aqueous reaction Si(NH2)2F-NHSiH3 + F⁻ + NH4⁺ (Si–N cleavage, silicon nitride cluster model), 3 further explicit waters, etchant at 1 mol/L, its parts already together, associative path
functional: PBE0-D3(BJ)/SMD//B3LYP-D4
remark: this method missed its lab check; probably overstates the barrier, as another protonated group would leave first; ωB97M-V's Si-N barriers are far below those from measured etch rates
Gibbs free energy of activation ΔG‡ at 25 °C for the greatest climb from the reactants or any previously reached minimum (whether or not on the path): 40.7 kJ mol⁻¹
log10 of the per-bond transition state theory rate in s⁻¹ at 25 °C with 1 M preformed etchant complex: 5.7

a-InGaZnO4:O_i, at a site where it rests at charge 0 as a peroxide ion, with O bonded to Zn at 1.97 Å, Zn at 2.02 Å, In at 2.52 Å, and O bonded to Ga at 1.92 Å, In at 2.23 Å, Fermi level at the conduction band minimum, against ½O2
functional: DD-PBE0
remark: a learned potential made the glass; not checked against measurements, and a related check on crystals missed; one site in one model
E^f (q = 0): 0.92 eV
E^f (q = -2): -1.51 eV